compound; symmetry; case; theory; remark; result
Ir₅Co; P2/m; -; vdW-DF-C09; -; density of states within about 0.4 eV of the Fermi energy 1.180 states/eV per atom
La₅Ru₂; P1̄; -; HSE; -; density of states within about 0.4 eV of the Fermi energy 0.744 states/eV per atom
Ba₂TiMoO₆; I4/mmm; neutral missing Ba atom (v_Ba), periodic cell with 30 atoms; GGA-PBEsol; -; density of states within about 0.4 eV of the Fermi energy 0.287 states/eV per atom
VZn₇; Fm3̄m; neutral missing Zn atom (Va_Zn) (next to 12 Zn), periodic cell with 32 atoms; HISS; -; "density of states within about 0.4 eV of the Fermi energy 0.290 states/eV per atom; spin polarization near the Fermi level -12.36 %; net spin magnetisation per cell 11.6 μ_B; largest local magnetic moment (spin contribution) 2.712 μ_B"
Ca2Pt3CuGa4; P-4m2; -; HSE; -; density of states within about 0.4 eV of the Fermi energy 0.369 states/eV per atom
NiAuAgIn₂; P3m1; neutral interstitial Ag (Agᵢ), periodic cell with 30 atoms; r²SCAN; -; density of states within about 0.4 eV of the Fermi energy 0.471 states/eV per atom
Hf₂Zr₂NbS₁₀; P3m1; neutral missing Zr atom (v_Zr) (site 1 of 2), periodic cell with 45 atoms; r2SCAN+rVV10; doubtful: the cells may differ in a second way, such as a distortion that only some of them made, so their differences needn't come from the stated change; density of states within about 0.4 eV of the Fermi energy 0.112 states/eV per atom
Sr₂Zn₄AlSn₃; P4̄m2; -; r2SCAN+SOC; doubtful; density of states within about 0.4 eV of the Fermi energy 0.196 states/eV per atom
Hf2MnIr; Fm-3m; -; r²SCAN; doubtful; density of states within about 0.4 eV of the Fermi energy 0.212 states/eV per atom
Hf18BiSi11; Amm2; -; HSE; -; density of states within about 0.4 eV of the Fermi energy 0.470 states/eV per atom
Sr₂CaPd₄Sb₃; C222; -; r²SCAN; -; density of states within about 0.4 eV of the Fermi energy 0.428 states/eV per atom
NbWIr₂; Pmmm; neutral missing Nb atom (v_Nb), periodic cell with 32 atoms; r2SCAN+SOC; -; density of states within about 0.4 eV of the Fermi energy 0.758 states/eV per atom
VZn₅Pt₃; Imm2; -; HSE; -; "density of states within about 0.4 eV of the Fermi energy 0.277 states/eV per atom; spin polarization near the Fermi level -2.51 %; largest local magnetic moment (spin contribution) 2.332 μ_B"
Sr2Pd4Sn3As; P-4m2; neutral Sr interstitial, 30-atom cell; HSE; -; density of states within about 0.4 eV of the Fermi energy 0.393 states/eV per atom
ScPtPd₂; P4/mmm; neutral Pt-on-Pd antisite (Pt_Pd), periodic cell with 32 atoms; BEEF-vdW; -; density of states within about 0.4 eV of the Fermi energy 0.686 states/eV per atom
B2 ScPd; -; neutral missing Pd atom (v_Pd), periodic cell with 32 atoms; GGA-PBEsol; -; density of states within about 0.4 eV of the Fermi energy 0.751 states/eV per atom
D019 WCo₃; P6₃/mmc; Sr substituting for W (Sr_W), 1/6 substitution; LDA; -; "density of states within about 0.4 eV of the Fermi energy 1.094 states/eV per atom; net spin magnetisation per cell 0.002 μ_B; largest local magnetic moment (spin contribution) 0.001 μ_B"
TiRhPdCu; Pmmm; neutral Pd-on-Ti antisite, 32-atom cell; SOGGA11; -; density of states within about 0.4 eV of the Fermi energy 0.412 states/eV per atom
PdCuAg₅Au; Fmm2; -; GGA-PBEsol; doubtful: it relaxed to a cell whose proportions differ from the given one's by over 8%; "density of states within about 0.4 eV of the Fermi energy 0.316 states/eV per atom; mixing enthalpy with respect to I4/mmm PdCuAu₆ and I4/mmm PdCuAg₆ -13.69 meV per atom"
ScPtGa; P31m; Ge substituting for Ga, 1 in 9; HSE; -; density of states within about 0.4 eV of the Fermi energy 0.427 states/eV per atom
InGa2Te4; I-4; neutral Ga vacancy, 35-atom cell; AM05; -; density of states within about 0.4 eV of the Fermi energy 0.285 states/eV per atom
VCo₃Si₅; I4̄m2; Pd substituting for Co (Pd_Co) (next to 8 Si), 1/12 substitution; AM05; -; density of states within about 0.4 eV of the Fermi energy 0.320 states/eV per atom
Sc₄Ge₂O; I4/mmm; Bi substituting for Ge (Bi_Ge), 1/10 substitution; r²SCAN; -; density of states within about 0.4 eV of the Fermi energy 0.750 states/eV per atom
Ca₅Zn₂Al; Fmmm; Sn substituting for Zn (Sn_Zn), 1/8 substitution; GGA-PBEsol; -; density of states within about 0.4 eV of the Fermi energy 0.867 states/eV per atom